DFT results

r2SCAN gives the Mg_Al–N_O complex in rhombohedral perovskite LaAlO3 (charge +4, C1 symmetry, local vibrational mode: the highest of 4 found about its light atoms, mainly a stretch of O-N) (remark: its lab check passed, but had no case like this) a harmonic ¹⁴N → ¹⁵N isotope shift for the defect N atom of -23.1 1/cm and a change in harmonic vibrational frequency on ¹⁸O labelling of one ¹⁶O lying 1.29 Å from the N of the defect of -20.8 1/cm. r2SCAN gives the B_Ga–Mg_Ga complex in wurtzite GaN (charge 0, C1 symmetry, local vibrational mode: the 7th highest of 9, in a phonon gap) (remark: its lab check passed, but had no case like this) a ¹¹B→¹⁰B isotope shift of the harmonic frequency for the defect's B atom of 4.0 1/cm.